{"formula": "AgCuAlGaSe2Te2", "sg": "P2, No. 3", "case": "2/2 SL", "xc": "DFT-HSE06", "average distance d_avg from Ga to the 4 nearest atoms [angstrom]": 2.539, "average distance d_avg from Al to the 4 nearest atoms [angstrom]": 2.519}
{"formula": "ScGaInAlN4", "sg": "P1, No. 1", "case": "2/2 SL", "xc": "DFT-r2SCAN", "average distance d_avg from Ga to the 4 nearest atoms [angstrom]": 1.961}
{"formula": "InGaP2", "sg": "Cmmm, No. 65", "case": "1/1 SL", "xc": "DFT-HSE06", "average distance d_avg from Ga to the 4 nearest atoms [angstrom]": 2.389}
{"formula": "BaAu2AlGa", "sg": "P2_1/m, No. 11", "case": "2/2 SL", "xc": "DFT-r2SCAN", "average distance d_avg from Ga to the 4 nearest atoms [angstrom]": 2.665, "average distance d_avg from Al to the 4 nearest atoms [angstrom]": 2.636}